We ran PBE0 on trigonal HgZn2Se2Te [P3m1] and found that its calculated smallest direct gap is 1.626 eV.